Relaxed structures from a DFT study of the N vacancy at the perfect basal screw dislocation in GaN (P63mc)

They can include metastable forms and reference structures, such as a clean host or a free molecule. Learned potentials proposed many of the starting structures, and made any amorphous part.

The defect in the perfect supercell (Ga288N287, charge +2, net moment 1 μB), relaxed in r2SCAN:
575
Lattice="16.5425 -15.5511 0 16.5425 15.5511 0 0 0 12.7345" pbc="T T T"
N 18.38 -13.602 0.001
N 14.708 -11.008 0
N 20.216 -11.009 0
Ga 12.863 -10.365 -0.001
Ga 18.381 -10.361 -0.001
N 12.87 -8.418 0
N 18.379 -8.419 0.001
N 23.891 -8.42 0
Ga 9.196 -7.782 -0.001
Ga 14.706 -7.773 0
Ga 20.218 -7.773 -0.001
N 9.195 -5.829 0
N 14.707 -5.825 0
N 20.217 -5.825 0
N 25.729 -5.829 0
Ga 7.361 -5.195 -0.001
Ga 12.87 -5.186 0
Ga 18.38 -5.182 0
Ga 23.89 -5.188 0
N 7.354 -3.238 0
N 12.868 -3.234 0
N 18.38 -3.232 0
N 23.893 -3.236 0
N 29.408 -3.238 0
Ga 3.699 -2.615 -0.001
Ga 9.198 -2.6 0
Ga 14.706 -2.593 0
Ga 20.218 -2.593 0
Ga 25.727 -2.6 -0.001
N 3.677 -0.654 0.009
N 9.191 -0.646 0
N 14.705 -0.641 0
N 20.219 -0.641 0
N 25.735 -0.646 -0.001
Ga 7.362 -0.005 0.001
Ga 12.868 -0.004 0
Ga 18.381 -0.002 0
Ga 23.891 -0.006 -0.001
N 7.35 1.945 -0.001
N 12.865 1.95 0
N 23.898 1.947 0
N 29.414 1.944 0
N 18.381 1.952 0
Ga 3.7 2.607 0.001
Ga 9.194 2.587 -0.001
Ga 14.704 2.587 0
Ga 20.219 2.587 0
Ga 25.732 2.587 -0.001
N 9.186 4.538 0
N 14.702 4.543 0
N 20.22 4.544 0
N 25.738 4.538 0
Ga 7.352 5.181 -0.001
Ga 12.862 5.174 0
Ga 18.382 5.175 -0.001
Ga 23.898 5.176 -0.001
N 12.862 7.131 0
N 18.382 7.14 0
N 23.9 7.131 -0.001
Ga 9.186 7.769 0
N 15.625 -13.601 1.592
Ga 17.462 -12.954 1.592
N 11.952 -11.012 1.591
N 17.462 -11.021 1.592
Ga 15.623 -10.361 1.592
Ga 21.142 -10.361 1.592
N 10.114 -8.42 1.592
N 15.626 -8.418 1.592
N 21.135 -8.417 1.592
Ga 11.95 -7.777 1.591
Ga 17.462 -7.77 1.592
Ga 22.975 -7.777 1.592
N 6.438 -5.829 1.592
N 11.951 -5.827 1.591
N 17.462 -5.824 1.592
N 22.973 -5.827 1.592
Ga 10.115 -5.19 1.592
Ga 15.625 -5.182 1.592
Ga 21.136 -5.185 1.592
Ga 26.643 -5.193 1.592
N 4.598 -3.239 1.592
N 10.111 -3.237 1.592
N 15.624 -3.232 1.592
N 21.137 -3.234 1.592
N 26.651 -3.237 1.592
Ga 6.448 -2.603 1.592
Ga 11.952 -2.596 1.591
Ga 17.462 -2.592 1.591
Ga 22.973 -2.596 1.592
Ga 28.48 -2.604 1.592
N 6.431 -0.648 1.592
N 11.948 -0.643 1.592
N 17.462 -0.64 1.592
N 22.977 -0.643 1.592
N 28.493 -0.647 1.592
Ga 4.616 0.007 1.592
Ga 10.114 -0.006 1.592
Ga 15.624 -0.002 1.592
Ga 21.137 -0.003 1.592
Ga 26.641 -0.006 1.592
Ga 31.982 0.059 1.591
N 4.595 1.948 1.592
N 10.107 1.947 1.592
N 26.656 1.946 1.591
N 15.623 1.952 1.592
N 21.139 1.951 1.592
Ga 6.446 2.592 1.592
Ga 11.948 2.586 1.592
Ga 17.462 2.588 1.592
Ga 22.977 2.586 1.591
Ga 28.485 2.593 1.591
N 6.43 4.539 1.592
N 11.944 4.54 1.592
N 17.461 4.546 1.592
N 22.98 4.54 1.592
Ga 10.107 5.177 1.592
Ga 15.622 5.176 1.592
Ga 21.142 5.173 1.592
Ga 26.652 5.18 1.591
N 10.105 7.131 1.592
N 15.622 7.14 1.592
N 21.143 7.132 1.592
Ga 11.941 7.765 1.592
Ga 17.462 7.759 1.592
Ga 22.984 7.764 1.592
N 11.943 9.723 1.592
N 17.461 9.743 1.592
Ga 15.598 10.314 1.592
Ga 21.151 10.35 1.592
N 15.611 12.318 1.592
Ga 17.462 12.677 1.592
N 18.38 -13.602 3.183
Ga 14.692 -12.943 3.204
N 14.708 -11.008 3.183
N 20.216 -11.009 3.183
Ga 12.863 -10.365 3.184
Ga 18.381 -10.361 3.184
N 12.87 -8.418 3.183
N 18.379 -8.419 3.182
N 23.891 -8.42 3.184
Ga 9.196 -7.782 3.184
Ga 14.706 -7.773 3.184
Ga 20.218 -7.773 3.184
N 9.195 -5.829 3.183
N 14.707 -5.825 3.183
N 20.217 -5.825 3.183
N 25.729 -5.829 3.184
Ga 7.361 -5.195 3.184
Ga 12.87 -5.186 3.184
Ga 18.38 -5.182 3.184
Ga 23.89 -5.188 3.184
N 7.354 -3.239 3.183
N 12.868 -3.234 3.183
N 18.38 -3.232 3.183
N 23.893 -3.236 3.183
N 29.408 -3.238 3.183
Ga 3.699 -2.615 3.185
Ga 9.198 -2.6 3.184
Ga 14.706 -2.593 3.183
Ga 20.218 -2.593 3.183
Ga 25.727 -2.6 3.184
N 3.677 -0.654 3.174
N 31.255 -0.654 3.189
N 9.191 -0.646 3.183
N 14.705 -0.641 3.183
N 20.219 -0.641 3.183
N 25.735 -0.646 3.184
Ga 7.363 -0.005 3.183
Ga 12.868 -0.004 3.184
Ga 18.381 -0.002 3.183
Ga 23.891 -0.006 3.184
Ga 29.374 -0.001 3.193
N 7.35 1.945 3.184
N 12.865 1.95 3.184
N 23.898 1.947 3.183
N 29.414 1.944 3.183
N 18.381 1.952 3.183
Ga 3.7 2.607 3.182
Ga 9.194 2.587 3.184
Ga 14.704 2.587 3.183
Ga 20.219 2.587 3.184
Ga 25.732 2.587 3.184
N 9.186 4.538 3.184
N 14.702 4.544 3.183
N 20.22 4.544 3.184
N 25.738 4.538 3.183
Ga 7.352 5.181 3.184
Ga 12.862 5.174 3.184
Ga 18.382 5.176 3.184
Ga 23.898 5.176 3.184
N 12.862 7.131 3.184
N 18.382 7.14 3.184
N 23.9 7.131 3.184
Ga 9.186 7.769 3.184
Ga 14.697 7.757 3.188
Ga 20.228 7.757 3.185
N 14.698 9.722 3.189
N 20.227 9.722 3.185
Ga 18.394 10.313 3.204
Ga 12.852 10.353 3.186
N 18.389 12.317 3.195
Ga 14.691 12.936 3.199
Ga 1.928 0.057 3.335
N 15.624 -13.603 4.777
Ga 17.449 -12.943 4.794
N 11.952 -11.013 4.775
N 17.462 -11.009 4.774
Ga 15.622 -10.36 4.779
Ga 21.14 -10.364 4.779
N 10.114 -8.421 4.775
N 15.625 -8.417 4.775
N 21.134 -8.418 4.775
Ga 11.95 -7.778 4.776
Ga 17.462 -7.772 4.776
Ga 22.974 -7.778 4.776
N 6.439 -5.829 4.776
N 11.951 -5.827 4.775
N 17.462 -5.825 4.775
N 22.973 -5.827 4.775
Ga 10.115 -5.19 4.776
Ga 15.625 -5.183 4.775
Ga 21.136 -5.185 4.775
Ga 26.643 -5.193 4.776
N 4.597 -3.238 4.776
N 10.111 -3.237 4.775
N 15.624 -3.233 4.775
N 21.137 -3.234 4.775
N 26.65 -3.238 4.775
Ga 6.445 -2.606 4.777
Ga 11.951 -2.596 4.775
Ga 17.462 -2.593 4.775
Ga 22.973 -2.596 4.775
Ga 28.48 -2.606 4.78
N 0.911 -0.654 4.771
N 6.436 -0.65 4.773
N 28.491 -0.65 4.779
N 11.948 -0.643 4.775
N 17.462 -0.64 4.775
N 22.977 -0.643 4.775
Ga 4.622 -0.002 4.797
Ga 10.114 -0.006 4.775
Ga 15.624 -0.003 4.775
Ga 21.137 -0.004 4.775
Ga 26.642 -0.006 4.778
Ga 32.156 0.007 4.789
N 4.591 1.943 4.774
N 10.107 1.947 4.776
N 26.655 1.945 4.775
N 15.623 1.952 4.775
N 21.139 1.95 4.775
Ga 6.441 2.59 4.776
Ga 11.947 2.585 4.776
Ga 17.462 2.587 4.775
Ga 22.977 2.585 4.775
Ga 28.484 2.591 4.78
N 6.429 4.538 4.775
N 11.944 4.539 4.776
N 17.462 4.544 4.775
N 22.98 4.54 4.775
Ga 10.107 5.177 4.776
Ga 15.622 5.173 4.777
Ga 21.141 5.174 4.777
Ga 26.653 5.179 4.776
N 10.105 7.13 4.776
N 15.622 7.132 4.777
N 21.142 7.131 4.777
Ga 11.941 7.765 4.777
Ga 17.459 7.756 4.781
Ga 22.983 7.765 4.776
N 11.943 9.722 4.777
N 17.459 9.722 4.781
Ga 15.617 10.349 4.782
Ga 21.149 10.352 4.782
N 15.623 12.313 4.776
Ga 17.453 12.936 4.791
N 18.379 -13.608 6.365
Ga 14.697 -12.957 6.374
N 14.707 -11.011 6.367
N 20.216 -11.013 6.367
Ga 12.866 -10.367 6.368
Ga 18.383 -10.362 6.37
N 12.87 -8.419 6.367
N 18.38 -8.418 6.367
N 23.89 -8.421 6.367
Ga 9.196 -7.783 6.367
Ga 14.705 -7.774 6.368
Ga 20.218 -7.774 6.368
N 9.195 -5.829 6.367
N 14.707 -5.825 6.367
N 20.217 -5.826 6.367
N 25.729 -5.829 6.367
Ga 7.361 -5.195 6.369
Ga 12.87 -5.186 6.367
Ga 18.38 -5.183 6.367
Ga 23.89 -5.189 6.367
N 7.354 -3.239 6.368
N 12.868 -3.234 6.367
N 18.38 -3.233 6.367
N 23.893 -3.236 6.367
N 29.408 -3.239 6.367
Ga 3.682 -2.606 6.37
Ga 9.197 -2.6 6.367
Ga 14.706 -2.594 6.367
Ga 20.217 -2.594 6.367
Ga 25.727 -2.6 6.368
N 3.673 -0.648 6.365
N 9.191 -0.647 6.367
N 14.705 -0.641 6.367
N 20.219 -0.641 6.367
N 25.734 -0.646 6.368
N 31.248 -0.648 6.365
Ga 1.847 -0.002 6.393
Ga 7.362 -0.007 6.37
Ga 12.868 -0.005 6.367
Ga 18.381 -0.003 6.367
Ga 23.892 -0.006 6.367
Ga 29.402 -0.005 6.371
N 7.348 1.944 6.367
N 12.865 1.949 6.367
N 23.897 1.947 6.367
N 29.411 1.945 6.367
N 18.381 1.951 6.367
Ga 3.679 2.594 6.37
Ga 9.192 2.586 6.367
Ga 14.704 2.585 6.367
Ga 20.22 2.585 6.367
Ga 25.731 2.586 6.368
N 9.186 4.538 6.367
N 14.702 4.541 6.367
N 20.221 4.541 6.367
N 25.738 4.538 6.367
Ga 7.351 5.18 6.368
Ga 12.863 5.175 6.367
Ga 18.383 5.173 6.368
Ga 23.898 5.176 6.367
N 12.863 7.131 6.367
N 18.383 7.132 6.368
N 23.9 7.13 6.367
Ga 9.186 7.768 6.367
Ga 14.699 7.762 6.369
Ga 20.223 7.763 6.368
N 14.701 9.721 6.368
N 20.221 9.722 6.368
Ga 12.859 10.354 6.369
Ga 18.386 10.35 6.374
N 18.382 12.313 6.367
Ga 14.695 12.946 6.373
N 15.625 -13.606 7.959
Ga 17.458 -12.956 7.959
N 11.952 -11.013 7.959
N 17.462 -11.012 7.959
Ga 15.623 -10.364 7.959
Ga 21.139 -10.367 7.959
N 10.114 -8.421 7.959
N 15.625 -8.418 7.959
N 21.134 -8.42 7.959
Ga 11.95 -7.778 7.959
Ga 17.461 -7.773 7.959
Ga 22.973 -7.779 7.959
N 6.437 -5.83 7.959
N 11.951 -5.828 7.959
N 17.462 -5.825 7.959
N 22.973 -5.828 7.959
Ga 10.115 -5.19 7.959
Ga 15.625 -5.183 7.959
Ga 21.136 -5.185 7.959
Ga 26.645 -5.193 7.959
N 4.596 -3.239 7.959
N 10.111 -3.237 7.959
N 15.624 -3.233 7.959
N 21.137 -3.234 7.959
N 26.65 -3.238 7.959
Ga 6.441 -2.603 7.959
Ga 11.951 -2.597 7.959
Ga 17.462 -2.593 7.959
Ga 22.973 -2.597 7.959
Ga 28.482 -2.603 7.959
N 0.912 -0.653 7.959
N 6.432 -0.648 7.959
N 11.948 -0.644 7.959
N 17.462 -0.64 7.959
N 22.977 -0.644 7.959
N 28.491 -0.648 7.959
Ga 4.605 -0.005 7.959
Ga 10.114 -0.006 7.959
Ga 15.624 -0.004 7.959
Ga 21.137 -0.005 7.959
Ga 26.647 -0.006 7.959
Ga 32.157 -0.004 7.959
N 4.592 1.944 7.959
N 10.106 1.946 7.959
N 21.14 1.949 7.959
N 26.654 1.945 7.959
N 15.623 1.95 7.959
Ga 6.436 2.588 7.959
Ga 11.947 2.585 7.959
Ga 17.462 2.585 7.959
Ga 22.976 2.585 7.959
Ga 28.485 2.589 7.959
N 6.429 4.537 7.959
N 11.944 4.539 7.959
N 17.461 4.542 7.959
N 22.98 4.539 7.959
Ga 10.107 5.176 7.959
Ga 15.622 5.174 7.959
Ga 21.141 5.175 7.959
Ga 26.653 5.179 7.959
N 10.105 7.13 7.959
N 15.623 7.132 7.959
N 21.142 7.131 7.959
Ga 11.941 7.765 7.959
Ga 17.461 7.762 7.959
Ga 22.982 7.765 7.959
N 11.943 9.721 7.959
N 17.46 9.722 7.959
Ga 15.62 10.352 7.959
Ga 21.146 10.354 7.959
N 15.623 12.311 7.959
Ga 17.458 12.939 7.959
Ga 14.697 -12.957 9.543
Ga 12.866 -10.367 9.55
Ga 18.383 -10.362 9.548
Ga 14.705 -7.774 9.55
Ga 7.361 -5.194 9.549
Ga 3.682 -2.606 9.548
Ga 25.727 -2.6 9.55
N 25.734 -0.646 9.55
Ga 1.847 -0.002 9.526
Ga 7.361 -0.007 9.548
Ga 29.402 -0.005 9.546
Ga 3.679 2.594 9.548
Ga 25.731 2.586 9.55
Ga 18.382 5.173 9.55
N 18.383 7.132 9.55
Ga 14.699 7.762 9.549
Ga 20.223 7.763 9.55
N 14.701 9.721 9.55
Ga 12.859 10.354 9.549
Ga 18.385 10.35 9.544
Ga 14.695 12.946 9.545
N 18.379 -13.608 9.552
N 14.707 -11.011 9.551
N 20.216 -11.013 9.551
N 12.87 -8.419 9.551
N 18.38 -8.418 9.551
N 23.89 -8.421 9.551
Ga 9.196 -7.783 9.55
Ga 20.218 -7.774 9.55
N 9.195 -5.829 9.55
N 14.707 -5.825 9.551
N 20.217 -5.826 9.551
N 25.729 -5.829 9.55
Ga 12.87 -5.186 9.55
Ga 18.38 -5.183 9.551
Ga 23.89 -5.189 9.55
N 7.354 -3.239 9.55
N 12.868 -3.234 9.551
N 18.38 -3.233 9.551
N 23.893 -3.236 9.551
N 29.408 -3.239 9.55
Ga 9.197 -2.6 9.55
Ga 14.706 -2.594 9.551
Ga 20.217 -2.594 9.551
N 3.673 -0.648 9.553
N 9.19 -0.647 9.551
N 14.705 -0.641 9.551
N 20.219 -0.641 9.551
N 31.248 -0.648 9.553
Ga 12.868 -0.005 9.551
Ga 18.381 -0.003 9.551
Ga 23.892 -0.006 9.55
N 7.348 1.944 9.551
N 12.865 1.949 9.55
N 23.897 1.947 9.551
N 29.411 1.945 9.551
N 18.381 1.951 9.551
Ga 9.192 2.586 9.55
Ga 14.704 2.585 9.55
Ga 20.22 2.585 9.55
N 9.186 4.538 9.551
N 14.702 4.541 9.55
N 20.221 4.541 9.55
N 25.738 4.538 9.551
Ga 7.351 5.18 9.55
Ga 12.863 5.175 9.55
Ga 23.898 5.176 9.55
N 12.863 7.131 9.55
N 23.9 7.13 9.55
Ga 9.186 7.768 9.55
N 20.221 9.722 9.55
N 18.382 12.313 9.552
N 15.624 -13.603 11.141
Ga 17.449 -12.943 11.124
N 11.952 -11.013 11.143
N 17.462 -11.009 11.143
Ga 15.622 -10.36 11.139
Ga 21.14 -10.364 11.139
N 10.114 -8.421 11.142
N 15.625 -8.416 11.143
N 21.134 -8.418 11.143
Ga 11.95 -7.778 11.142
Ga 17.462 -7.772 11.142
Ga 22.974 -7.778 11.142
N 6.438 -5.829 11.142
N 11.951 -5.827 11.143
N 17.462 -5.825 11.143
N 22.973 -5.827 11.143
Ga 10.115 -5.19 11.142
Ga 15.625 -5.183 11.142
Ga 21.136 -5.185 11.142
Ga 26.643 -5.193 11.141
N 4.596 -3.238 11.142
N 10.111 -3.237 11.142
N 15.624 -3.233 11.143
N 21.137 -3.234 11.143
N 26.65 -3.238 11.143
Ga 6.445 -2.606 11.141
Ga 11.951 -2.596 11.142
Ga 17.462 -2.592 11.142
Ga 22.973 -2.596 11.142
Ga 28.48 -2.606 11.138
N 0.911 -0.654 11.147
N 6.436 -0.65 11.145
N 28.491 -0.65 11.139
N 11.947 -0.643 11.143
N 17.462 -0.64 11.143
N 22.977 -0.643 11.142
Ga 4.622 -0.002 11.121
Ga 10.113 -0.006 11.142
Ga 15.624 -0.003 11.143
Ga 21.137 -0.004 11.143
Ga 26.642 -0.006 11.14
Ga 32.156 0.007 11.129
N 4.591 1.943 11.144
N 10.107 1.947 11.142
N 26.655 1.945 11.143
N 15.623 1.952 11.143
N 21.139 1.95 11.143
Ga 6.441 2.59 11.141
Ga 11.947 2.585 11.142
Ga 17.462 2.587 11.142
Ga 22.977 2.585 11.142
Ga 28.484 2.591 11.138
N 6.429 4.538 11.143
N 11.944 4.54 11.142
N 17.462 4.544 11.143
N 22.98 4.539 11.142
Ga 10.107 5.177 11.142
Ga 15.622 5.173 11.141
Ga 21.141 5.174 11.141
Ga 26.653 5.179 11.142
N 10.105 7.13 11.142
N 15.622 7.132 11.141
N 21.142 7.131 11.141
Ga 11.941 7.765 11.141
Ga 17.459 7.756 11.137
Ga 22.983 7.765 11.142
N 11.943 9.722 11.141
N 17.459 9.722 11.137
Ga 15.617 10.349 11.136
Ga 21.149 10.352 11.136
N 15.623 12.313 11.142
Ga 17.453 12.936 11.127
Ga 1.927 0.056 12.584
Ga 14.692 -12.943 12.713
N 31.255 -0.654 12.729
Ga 29.373 -0.001 12.725
Ga 14.697 7.757 12.73
Ga 20.228 7.757 12.733
N 14.698 9.722 12.729
N 20.227 9.722 12.733
Ga 18.394 10.313 12.714
Ga 12.852 10.353 12.732
N 18.389 12.317 12.723
Ga 14.691 12.936 12.719
